Within revPBE, Au3Bi3In2Sn (P3m1) (under biaxial strain of +3% in the (0001) plane) is found to have a mean density of states in a window of roughly ±0.2 eV centred on EF of 0.465 states/eV per atom.
Within GGA-PBEsol, Cd4TeS3 (P-43m) is found to have an a of 5.998 angstrom, a mass density of 5.183 g cm⁻³, an average nearest-neighbor distance ⟨dNN⟩ of 2.576 angstrom, a minimum first-shell distance around S of 2.551 angstrom and a longest S–neighbour distance in the first coordination sphere of 2.551 angstrom.
La2YAl3O9 (Cmmm) was studied in GGA-PBEsol, where its computed smallest valence-to-conduction band gap at the same k-point equals 3.395 eV.
Within HSE, Zn3P2 (Ia-3) is found to have a computed band gap of 1.12 eV. In the lab, Zn3P2 (P42/nmc) shows a band gap of 1.5 eV (300 K, direct).
Ga2TeSe (P-3m1) (+1.5% uniaxial strain along [1-100]) was studied in PBE+D3(BJ) (remark: without LO-TO splitting), where its highest optical phonon frequency at Γ equals 291 cm-1.
Within r2SCAN+rVV10, GaAlNSb (P3m1) (remark: doubtful: differences from other cells or methods may come from unequal k-meshes, smearings or other settings) is found to have a lowest ω_opt(Γ) (< 0 if imaginary) of 64.56 cm-1.
Within GGA-PBEsol, wurtzite GaP (P63mc) (-2.4% uniaxial strain along [0001], other dimensions held) is found to have a lowest ω_opt(Γ) (< 0 if imaginary) of 68.20 cm-1.
A 2D sheet of Zr2As2ClBr was studied in GGA-PBEsol, where its average nearest-neighbor distance ⟨dNN⟩ equals 2.653 angstrom, its thickness t measured between outermost atomic centres equals 9.456 angstrom, its a equals 3.726 angstrom and its average nearest-neighbor distance at the 4-coordinate As site equals 2.873 angstrom.
Within GGA-PBE, TaWN2 (Pmm2) is found to have a longest Ta–neighbour distance in the first coordination sphere of 2.223 angstrom.
B11 TiAg (P4/nmm) (under biaxial strain of -0.75% in the (001) plane) was studied in PW91, where its mean density of states in a window of roughly ±0.2 eV centred on EF equals 0.496 states/eV per atom, its ΔE vs. the undeformed cell equals 0.886 meV/atom and its mean in-plane normal stress in the tension-positive convention equals -1.015 GPa.
A sheet of GeTe (-3% biaxial strain in its plane) was studied in RPBE, where its computed smallest valence-to-conduction band gap at the same k-point equals 0.855 eV.
Within GGA-PBE, MnRu3Sn6 (P-4c2) is found to have a volume per atom of 19.5 A^3/atom.
Within PBEsol+D3(BJ), a 2D sheet of Ga2NCl is found to have a me* of 0.29 m0.
Within HSE03, BiVC2 (P63mc) is found to have a computed band gap of 0.42 eV.
W2Co3Ni3 (Pmmm) was studied in optB86b-vdW, where its N(EF) equals 1.141 states/eV per atom.
B4N3P (Imm2) was studied in PBE+D3 (remark: doubtful: it includes the strain energy of another functional's geometry), where its enthalpy of formation equals -0.53 eV per atom.